DFT results

Within HSE06 + Boltzmann transport with a constant mean free path, tetragonal lanthanum nickel borocarbide (No. 139) (r2SCAN structure) (remark: the same calculation in r2SCAN missed its lab check) is found to have a Hall carrier concentration nH at 295 K (from the magnitude of the mean RH) of 4.87 ×10²² cm⁻³ and a Hall mobility per nanometre of carrier mean free path (T = 295 K) of 1.05 cm²/Vs. hexagonal CaNi4B (No. 191) (r2SCAN structure) was studied in r2SCAN + Boltzmann transport with a constant mean free path (remark: this method missed its lab check; the bands' parts of the mean Hall coefficient nearly cancel, so unequal scattering could change even its sign), where its Hall carrier concentration nH at 295 K (from the magnitude of the mean RH) equals 8.98 ×10²² cm⁻³ and its Hall mobility per nanometre of carrier mean free path (T = 295 K) equals 0.405 cm²/Vs. Within r2SCAN + Boltzmann transport with a constant mean free path, cubic Laves phase Al2La (r2SCAN structure) (remark: this method missed its lab check) is found to have a Hall carrier concentration nH at 295 K (from the magnitude of the mean RH) of 1.59 ×10²² cm⁻³ and a Hall mobility per nanometre of carrier mean free path (T = 295 K) of 2.38 cm²/Vs. Within HSE06 + Boltzmann transport with a constant mean free path, tetragonal Ti2Rh (No. 139) (r2SCAN structure) (remark: the same calculation in r2SCAN missed its lab check) is found to have a Hall carrier concentration nH at 295 K (from the magnitude of the mean RH) of 8.15 ×10²² cm⁻³ and a Hall mobility per nanometre of carrier mean free path (T = 295 K) of 0.491 cm²/Vs. orthorhombic LuNiSi2 (No. 63) (r2SCAN structure, axes a < c < b) was studied in PBEsol + Boltzmann transport with a constant mean free path (remark: the same calculation in r2SCAN missed its lab check), where its Hall carrier concentration nH at 295 K (from the magnitude of the mean RH) equals 4.32 ×10²² cm⁻³ and its Hall mobility per nanometre of carrier mean free path (T = 295 K) equals 1.05 cm²/Vs. 1T'-TaTe2 (C2/m) (r2SCAN structure, axes b < c < a) was studied in PBEsol + Boltzmann transport with a constant mean free path (remark: the same calculation in r2SCAN missed its lab check; without dispersion, so weakly bound layers or chains may lie too far apart; so anisotropic that a polycrystal's value can lie far from the mean), where its Hall carrier concentration nH at 295 K (from the magnitude of the mean RH) equals 1.69 ×10²² cm⁻³ and its Hall mobility per nanometre of carrier mean free path (T = 295 K) equals 0.924 cm²/Vs. half-Heusler MgAuSn (F-43m) (r2SCAN structure) was studied in r2SCAN + Boltzmann transport with a constant mean free path (remark: this method missed its lab check), where its Hall carrier concentration nH at 295 K (from the magnitude of the mean RH) equals 2.78 ×10²² cm⁻³ and its Hall mobility per nanometre of carrier mean free path (T = 295 K) equals 1.87 cm²/Vs. Within PBEsol + Boltzmann transport with a constant mean free path, hexagonal YRu3B2 (No. 191) (r2SCAN structure) (remark: the same calculation in r2SCAN missed its lab check) is found to have a Hall carrier concentration nH at 295 K (from the magnitude of the mean RH) of 20.2 ×10²² cm⁻³ and a Hall mobility per nanometre of carrier mean free path (T = 295 K) of 0.272 cm²/Vs. Within r2SCAN + Boltzmann transport with a constant mean free path, orthorhombic Zr3AlN (No. 63) (r2SCAN structure, axes a < c < b) (remark: this method missed its lab check; so anisotropic that a polycrystal's value can lie far from the mean) is found to have a Hall carrier concentration nH at 295 K (from the magnitude of the mean RH) of 1.46 ×10²² cm⁻³ and a Hall mobility per nanometre of carrier mean free path (T = 295 K) of 2.71 cm²/Vs. Ti2Ni-type Hf2Rh (r2SCAN structure) was studied in LAK + Boltzmann transport with a constant mean free path (remark: the same calculation in r2SCAN missed its lab check; the mean Hall coefficient's sign depends on the scattering that is assumed; may not be converged), where its Hall carrier concentration nH at 295 K (from the magnitude of the mean RH) equals 27.6 ×10²² cm⁻³ and its Hall mobility per nanometre of carrier mean free path (T = 295 K) equals 0.101 cm²/Vs. Within r2SCAN + Boltzmann transport with a constant mean free path, monoclinic Hf2NiP (No. 11) (r2SCAN structure, axes b < a < c) (remark: this method missed its lab check; so anisotropic that a polycrystal's value can lie far from the mean) is found to have a Hall carrier concentration nH at 295 K (from the magnitude of the mean RH) of 2.38 ×10²² cm⁻³ and a Hall mobility per nanometre of carrier mean free path (T = 295 K) of 1.39 cm²/Vs. cubic Ta3Sb (No. 223) (r2SCAN structure) was studied in r2SCAN + Boltzmann transport with a constant mean free path (remark: this method missed its lab check; the bands' parts of the mean Hall coefficient nearly cancel, so unequal scattering could change even its sign), where its Hall carrier concentration nH at 295 K (from the magnitude of the mean RH) equals 1.10 ×10²² cm⁻³ and its Hall mobility per nanometre of carrier mean free path (T = 295 K) equals 1.86 cm²/Vs.